bare Ge(100), with buckled dimers (p(2×2)), reaction Hf(NMe2)4 → Hf(NMe2)3* + NMe2* (dissociative adsorption), 1.28 nm² cell | r²SCAN+rVV10 | length of the new Hf-Ge bond in the product 2.69 Å | length of the new N-Ge bond in the product 1.88 Å